At the PBEsol ΔSCF on r2SCAN+rVV10 geometries level, an F atom (in C5HF6O2; bonded to C; one of 6 alike) of reacted hexafluoroacetylacetone (enol) (split into C5HF6O2 (on Hf) and H (on O)) on amorphous HfO2 with 6.7 OH per nm² (coverage 0.84 per nm²) (remark: its lab check passed, but had no case like this; one small patch, and a learned potential made the glass; other products may be lower) shows a core-level F 1s binding energy (from the vacuum level of the adsorbate-free surface, calibrated to one measured line) of 692.64 eV. At the PBEsol ΔSCF on r2SCAN+rVV10 geometries level, an F atom (bonded to Si of the surface) of reacted BF3 (split into CH3BF2 (with CH3 from the slab, with no bond to the surface) and F (on Si)) on a-SiO2 (4.1 Si-CH3/nm²) (adsorbed at an areal density of 0.69/nm²) (remark: its lab check passed, but had no case like this; one small patch, and a learned potential made the glass; other products may be lower) shows a core-level F 1s binding energy (from the vacuum level of the adsorbate-free surface, calibrated to one measured line) of 691.61 eV. According to r2SCAN ΔSCF on r2SCAN+rVV10 geometries, an F atom (in CHF2; bonded to C; one of 2 alike) of reacted CF2 (turned into CHF2 (with H from the slab, on Si)) on fully H-covered Si(110) (one terminal H per top Si) (adsorbed at an areal density of 0.80/nm²) (remark: other products may be lower) has a core-level F 1s binding energy (from the vacuum level of the adsorbate-free surface, calibrated to one measured line) of 691.15 eV. According to r2SCAN ΔSCF on r2SCAN+rVV10 geometries, an F atom (bonded to Mo) of intact adsorbed MoF6 on clean RuAl(110) surface (adsorbed at an areal density of 1.00/nm²) (remark: its lab check passed, but had no case like this; partly dissociated, with a bond stretched by over 18%; at best metastable, as a reacted form is lower) has a core-level F 1s binding energy (from the Fermi level, calibrated to one measured line) of 683.05 eV. At the r2SCAN ΔSCF on r2SCAN+rVV10 geometries level, an F atom (bonded to B) of intact adsorbed BF3 on a-Al2O3 (7.2 F/nm²) (adsorbed at an areal density of 0.90/nm²) (remark: its lab check passed, but had no case like this; one small patch, and a learned potential made the glass; the surface is metastable, as it has a lower form; a bond of the surface opens) shows a core-level F 1s binding energy (from the vacuum level of the adsorbate-free surface, calibrated to one measured line) of 692.71 eV. At the HSE06 ΔSCF on r2SCAN+rVV10 geometries level, an F atom (bonded to Si of the surface) of reacted MoF6 (split into F5Mo (on N) and F (on Si)) on Si3N4 (amorphous, 4.3 NH2 + 4.3 NH per nm²) (adsorbed at an areal density of 0.86/nm²) (remark: its lab check passed, but had no case like this; one small patch, and a learned potential made the glass; the surface is metastable, as it has a lower form; other products may be lower) shows a core-level F 1s binding energy (from the vacuum level of the adsorbate-free surface, calibrated to one measured line) of 690.19 eV. According to PBEsol ΔSCF on r2SCAN+rVV10 geometries, a surface F atom (bonded to Ti; level with the surface's top heavy atom; one of 6 alike) of fluorinated anatase TiO2(001), with 4.7 terminal F per nm² (remark: its lab check passed, but had no case like this; the real surface's full reconstruction is left out) has a core-level F 1s binding energy (from the vacuum level, calibrated to one measured line) of 690.57 eV. According to r2SCAN ΔSCF on r2SCAN+rVV10 geometries, an F atom (bonded to 3 Ru of the surface; one of 3 alike) of reacted ClF3 (split into Cl (on Ru) and 3 × F (on Ru)) on clean (0001) surface of ruthenium (adsorbed at an areal density of 0.99/nm²) (remark: its lab check passed, but had no case like this; other products may be lower) has a core-level F 1s binding energy (from the Fermi level, calibrated to one measured line) of 683.18 eV. At the PBEsol ΔSCF on r2SCAN+rVV10 geometries level, an F atom (bonded to C; one of 3 alike) of intact adsorbed CF3COOH on Ir(111)-(2×2) with 0.25 ML of O in fcc sites (adsorbed at an areal density of 0.98/nm²) (remark: its lab check passed, but had no case like this; at best metastable, as a reacted form is lower; a bond of the surface opens) shows a core-level F 1s binding energy (from the Fermi level, calibrated to one measured line) of 687.07 eV. According to RPBE ΔSCF on r2SCAN+rVV10 geometries, an F atom (in F5W; bonded to W, and to Al of the surface; F-W 2.12 Å, F-surface Al 1.83 Å) of reacted WF6 (split into F5W (on Al and Ni) and F (on Al)) on clean NiAl(110) surface (adsorbed at an areal density of 1.08/nm²) (remark: its lab check passed, but had no case like this; other products may be lower) has a core-level F 1s binding energy (from the Fermi level, calibrated to one measured line) of 684.95 eV. According to PBEsol ΔSCF on r2SCAN+rVV10 geometries, an F atom (bonded to Ga of the surface; F-surface Ga 1.75 Å) of reacted NF3 (split into NO (with O from the slab, on O), F (on In and Zn) and 2 × F (on Ga)) on clean amorphous InGaZnO4 surface (adsorbed at an areal density of 0.86/nm²) (remark: its lab check passed, but had no case like this; one small patch, and a learned potential made the glass; other products may be lower) has a core-level F 1s binding energy (from the vacuum level of the adsorbate-free surface, calibrated to one measured line) of 689.90 eV. At the r2SCAN ΔSCF on r2SCAN+rVV10 geometries level, an F atom (bonded to Hf) of intact adsorbed HfF4 on clean (110) surface of molybdenum (adsorbed at an areal density of 0.89/nm²) (remark: its lab check passed, but had no case like this) shows a core-level F 1s binding energy (from the Fermi level, calibrated to one measured line) of 684.64 eV. According to RPBE ΔSCF on r2SCAN+rVV10 geometries, an F atom (bonded to Al, and to Cu of the surface; one of 2 alike) of intact adsorbed AlF3 on bare Cu(111) (coverage 1.14 per nm²) (remark: its lab check passed, but had no case like this) has a core-level F 1s binding energy (from the Fermi level, calibrated to one measured line) of 684.19 eV. At the HSE06 ΔSCF on r2SCAN+rVV10 geometries level, an F atom (in C5HF6O2, which has no bond to the surface; bonded to C; one of 6 alike) of reacted hexafluoroacetylacetone (enol) (split into C5HF6O2 (with no bond to the surface) and H (on N)) on AlN(0001) slab with a mixed top termination of 75% Al–NH2 and 25% Al–NH3 (adsorbed at an areal density of 1.00/nm²) (remark: its lab check passed, but had no case like this; the slab has an unscreened polarization field; the slab's own field lowers the top's lines by roughly 0.55 eV against the substrate's; other products may be lower) shows a core-level F 1s binding energy (from the vacuum level of the adsorbate-free surface, calibrated to one measured line) of 691.88 eV. According to PBEsol ΔSCF on r2SCAN+rVV10 geometries, an F atom (bonded to 2 W of the surface) of reacted NF3 (split into N (on W) and 3 × F (on W)) on clean (110) surface of tungsten (adsorbed at an areal density of 0.88/nm²) (remark: its lab check passed, but had no case like this; other products may be lower) has a core-level F 1s binding energy (from the Fermi level, calibrated to one measured line) of 684.42 eV. According to r2SCAN ΔSCF on r2SCAN+rVV10 geometries, an F atom (bonded to N; one of 3 alike) of intact adsorbed NF3 on clean TiN(100) surface (adsorbed at an areal density of 0.86/nm²) (remark: its lab check passed, but had no case like this; at best metastable, as a reacted form is lower) has a core-level F 1s binding energy (from the Fermi level, calibrated to one measured line) of 686.86 eV.